First-principles data

With r2SCAN+rVV10, we obtain for trigonal Sn5In2Ni9K2 (space group P-3m1, #164) a density of 7.07 g cm⁻³, a ΔE vs. competing phases of 67 meV atom⁻¹, a cohesive energy per atom of 3.98 eV atom⁻¹ and a D(E_F) of 0.65 per eV per atom.
Calculations on rhombohedral CdCN2 (space group R-3m, #166) with the study of doping limits (r2SCAN+rVV10, against HSE06's band edges) yield a p-type Fermi-level pinning energy above the valence-band maximum of 0.35 eV and an E_CBM − E_pin for n-type doping of 0.96 eV.
With r2SCAN+rVV10, we obtain for tetragonal ordered Mg0.2Hg0.8Se0.1S0.9 (space group P-4, #81) an average volume per atom of 25.2 Å³/atom.
With r2SCAN, we obtain for the (10-14) surface of AlMo(PO4)3 (space group R-3) a surface formation energy of 1.01 J/m².
With HSE06 (on a learned potential's structures, which DFT didn't relax again where its forces were small, with any size correction from that potential's own relaxations, and in HSE06's lattice), we obtain for rhombohedral Ta3Mg3N7 (space group R3, #146) (ion: Cu, by: interstitial, directions: 1) a HSE06 diffusion barrier for interstitial copper along the most favourable path of 4.94 eV.
With r2SCAN, we obtain for monoclinic WLa2O6 (space group C2/c, #15) a theoretical direct gap E_g^dir of 4.11 eV.
Calculations on hexagonal Th2La3Si3C(11-22) (space group P6_3/mcm, #193) with r2SCAN yield a work function Φ of 2.88 eV.
Calculations on monoclinic Sn2Cu6SiS9 (space group C2, #5) with r2SCAN+rVV10 yield a magnetization M of 0.00 μB/atom.
With r2SCAN+rVV10, we obtain for orthorhombic BiAcO2Te (space group Cmcm, #63) a ΔE_f of -2.18 eV atom⁻¹.
With r2SCAN, we obtain for tetragonal SnPa2O6 (space group I4/mmm, #139) an average volume per atom of 13.7 Å³/atom.
Calculations on orthorhombic TaZrS4 (space group Pmc2_1, #26) with rev-vdW-DF2 yield an average volume per atom of 21.0 Å³/atom.
With r2SCAN, we obtain for orthorhombic Mg4CuO5(510) (space group Pnnm, #58) an IP of 4.17 eV.
With r2SCAN, we obtain for Co5Pt2 (space group C2/m) a theoretical band-gap energy of 0.00 eV.
With r2SCAN+U, we obtain for Nd3Cu2Hf(PO4)(SO4)3(TeO3)4 (space group P1) a ΔE_f of -2.13 eV atom⁻¹.
Calculations on orthorhombic RhSiP (space group Pmn2_1, #31) with r2SCAN yield a shear modulus μ of 101 GPa and an elastic modulus (E) of 254 GPa.
Calculations on rhombohedral Pt23Ti3Mg2 (space group R-3m, #166) with r2SCAN yield a density of 18.33 g cm⁻³, a ΔE vs. competing phases of 44 meV atom⁻¹, a cohesive energy per atom of 5.88 eV atom⁻¹ and a D(E_F) of 0.91 per eV per atom.